First-principles data

formula & symmetry & case & functional & remark & result \\
\hline
Y4SeO2 & R-3m & +1% biaxial strain in the (11-20) plane, other dimensions held & HSE06 & - & density of states within about 0.2 eV of the Fermi level 0.319 states/eV per atom; energy relative to the unstrained cell 2.579 meV/atom; mean in-plane stress, positive in tension 2.053 GPa \\
tetragonal intermetallic Ta$_5$Mn$_4$Co & P4/mmm & - & PBEsol & doubtful: two programs disagree under PBEsol & density of states within about 0.2 eV of the Fermi level 0.411 states/eV per atom; largest spin moment on one atom 1.220 μB \\